Calculated properties

Task: estimate the PBEsol on r2SCAN+rVV10 geometries result for a free-standing (100) slab of antipolar orthorhombic (Pbca) Hf0.5Zr0.5O2 with 6 cation layers (indices for lattice parameters 10.0, 5.2 and 5.1 Å, cation planes alternately Hf and Zr, ε_biaxial = +3%, pristine surfaces) (remark: not checked against measurements).
Answer: surface energy (mean of both faces, relative to the equally strained crystal) 1.63 J/m², energy relative to the bulk monoclinic (P21/c) phase without strain 598.2 meV per cation, energy of the equally strained crystal that it was cut from relative to the bulk monoclinic (P21/c) phase without strain 120.0 meV per cation and magnitude of the difference between its faces' vacuum levels 0.00 eV

Q: What does r2SCAN+rVV10 give for a freestanding (-111)-oriented monoclinic ZrO2 (P21/c) thin film with a thickness of 2 cation layers (H2O adsorbed on both faces, 4 per 44 Å² on each) (remark: this method missed its lab check)?
A: The surface energy (mean of both faces, relative to the crystal and free H2O at 0 K) is -0.40 J/m² and the energy change from the bare film (per H2O taken up, negative if favorable) is -1.190 eV.

Q: What does r2SCAN+rVV10 give for a freestanding (-111)-oriented monoclinic HfO2 (P21/c) thin film with a thickness of 5 cation layers (HF adsorbed on both faces, 4 per 44 Å² on each) (remark: not checked against measurements)?
A: The surface energy (mean of both faces, relative to the crystal and free HF at 0 K) is -1.06 J/m², the energy relative to the bulk monoclinic (P21/c) phase and free HF at 0 K is -287.9 meV per cation and the energy change from the bare film (per HF taken up, negative if favorable) is -1.742 eV.

Task: estimate the RPBE//rev-vdW-DF2 result for ScSi(111) surface (Cmcm, #63) (outer planes as cut: Si/Sc/Sc/Si at depths of 0.0/0.1/0.7/0.9 Å, axes: 4.0 × 9.9 × 3.7 Å) (remark: not checked against measurements).
Answer: surface energy 1.09 J/m²

Task: estimate the RPBE//rev-vdW-DF2 result for HfSi(210) surface (Pnma, #62) (outer planes as cut: Si2/Hf2/Hf2/Si2 at depths of 0.0/0.2/0.7/0.8 Å, axes: 6.9 × 3.8 × 5.2 Å) (remark: not checked against measurements).
Answer: surface energy 1.34 J/m²

Task: estimate the RPBE//rev-vdW-DF2 result for Pt2Si(301) surface (I4/mmm, #139) (outer planes as cut: Si/Pt/Pt/Si at depths of 0.0/0.3/1.0/1.3 Å, axes: 4.0 × 4.0 × 6.0 Å) (remark: not checked against measurements).
Answer: surface energy (at mid-range chemical potentials) 1.43 J/m²

Task: estimate the r2SCAN+rVV10 result for an unsupported slab model of β-Ga2O3(010) built from 10 cation layers of the C2/m crystal (ε∥ = -2% (biaxial), both faces clean, (hkl) in the 12.2 × 3.0 × 5.8 Å setting) (remark: not checked against measurements).
Answer: surface energy (mean of both faces, relative to the equally strained crystal) 2.00 J/m², energy relative to the bulk β (C2/m) phase without strain 437.9 meV per cation, energy of the equally strained crystal that it was cut from relative to the bulk β (C2/m) phase without strain 23.4 meV per cation and magnitude of the difference between its faces' vacuum levels 0.00 eV

Q: What does optB88-vdW//rev-vdW-DF2 give for ZrAl3(103) surface (I4/mmm, #139) (outer planes as cut: Al/Al/Al/Al at depths of 0.0/0.4/0.8/1.2 Å, number 1 by rising energy of 2 such terminations, which differ deeper down, axes: 4.0 × 4.0 × 17.3 Å) (remark: not checked against measurements)?
A: The surface energy (at mid-range chemical potentials) is 1.50 J/m².

Q: What does one-shot HSE06 on r2SCAN+rVV10 orbitals and geometries give for a free-standing rutile (P42/mnm) TiO2(100) slab with 6 cation layers (2×2 cell, with 1 × (O replaced by 2 F) on each face per 54 Å² cell) (remark: not checked against measurements)?
A: The surface energy (mean of both faces, relative to the crystal and free HF and H2O at 0 K) is 0.35 J/m², the energy change from the bare film (per O replaced by 2 F, taking up HF and giving off H2O, negative if favorable) is -1.363 eV and the change in ionisation energy from the bare film (from the bulk band edge, mean of both faces) is 0.18 eV.

Q: What does LDA on r2SCAN+rVV10 geometries give for a free-standing rock-salt (Fm-3m) GaN(110) slab with 12 cation layers (without adsorbed species) (remark: not checked against measurements; it may have no barrier to the lower form; only metastable)?
A: The surface energy (mean of both faces) is 1.46 J/m², the energy relative to the bulk wurtzite (P63mc) phase is 1063.8 meV per cation and the magnitude of the difference between its faces' vacuum levels is 0.00 eV.

Task: estimate the r2SCAN+rVV10 result for an isolated slab of 5 cation layers cleaved from bulk α-Al2O3 (corundum, R-3c) along the (01-12) plane (bare slab, Miller indices for a 4.8 × 4.8 × 13.0 Å cell) (remark: not checked against measurements).
Answer: surface energy (mean of both faces) 2.61 J/m², energy relative to the bulk α (corundum, R-3c) phase 791.0 meV per cation and magnitude of the difference between its faces' vacuum levels 1.87 eV

Task: estimate the r2SCAN+rVV10//rev-vdW-DF2 result for the (110) surface of PdAl (P213) (outer planes as cut: Pd/AlPd/Al/Al at depths of 0.0/0.7/1.4/1.8 Å) (remark: not checked against measurements).
Answer: surface energy 2.18 J/m²

Task: estimate the one-shot HSE06 on r2SCAN+rVV10 orbitals and geometries result for an isolated ZnO(10-10) slab of 6 cation planes built from the P6_3mc wurtzite phase (2x1 slab supercell without adsorbates) (remark: not checked against measurements).
Answer: surface energy (mean of both faces) 1.01 J/m² and energy relative to the bulk wurtzite (P63mc) phase 176.3 meV per cation

Q: What does r2SCAN+rVV10 on rescaled PBEsol geometries give for Al(301) surface (Fm-3m, #225) (off-cut from (100), not reconstructed) (remark: not checked against measurements)?
A: The surface energy is 1.34 J/m².
In the lab, Al (Fm-3m) shows a mean surface energy of 0.98 J/m² (crystal-vapor).

Task: estimate the r2SCAN+rVV10 on rescaled PBEsol geometries result for the (30-32) surface of Ru (P63/mmc) (unreconstructed, terrace ending in a close pair of planes, vicinal to (10-11), lowest-energy edge termination in PBEsol, whose least coordinated atom is Ru with 8 neighbours) (remark: not checked against measurements).
Answer: surface energy 3.61 J/m²

Task: estimate the r2SCAN on r2SCAN+rVV10 geometries result for a free-standing (0001) film of 7 cation layers cut from wurtzite (P63mc) AlN (2×2 cell, with 3 × (OH⁻ added on the positive face and H⁺ added on the negative face) per 33 Å² cell) (remark: not checked against measurements).
Answer: surface energy (mean of both faces, relative to the crystal and free H2O at 0 K) -0.14 J/m², energy relative to the bulk wurtzite (P63mc) phase and free H2O at 0 K -21.6 meV per cation and energy change from the bare film (per pair of charges put on the faces, taking up H2O, negative if favorable) -5.583 eV

Q: What does RPBE//rev-vdW-DF2 give for Al3Ta(211) surface (I4/mmm, #139) (outer planes as cut: Al/Al/Ta/Al at depths of 0.0/0.4/0.8/1.3 Å, axes: 3.8 × 3.8 × 8.6 Å) (remark: not checked against measurements)?
A: The surface energy (at mid-range chemical potentials) is 1.95 J/m².

Task: estimate the PBEsol result for the (2 -1 1) facet of NiAl (Pm-3m, #221) (unreconstructed, vicinal to Al-ended (100), lowest-energy edge termination in PBEsol at midway chemical potentials, whose least coordinated atom is Al with 6 neighbours, stoichiometric) (remark: not checked against measurements).
Answer: surface energy (chemical potentials midway between the pure elements' limits) 2.17 J/m²

Q: What does r2SCAN+rVV10 on rescaled PBEsol geometries give for Ti(01-14) surface (P6_3/mmc, #194) (off-cut from (0001), not reconstructed) (remark: not checked against measurements)?
A: The surface energy is 2.45 J/m².
As measured, Ti (phase not stated) has a mean surface energy of 1.7 J/m² (high temperature, printed temperature unit doubtful).

Task: estimate the PBEsol result for Cu(223) surface (Fm-3m, #225) (off-cut from (111), not reconstructed) (remark: not checked against measurements).
Answer: surface energy 1.77 J/m²
Measurements on Cu (Fm-3m) find a mean surface energy of 1.65 J/m² (solid-vapour).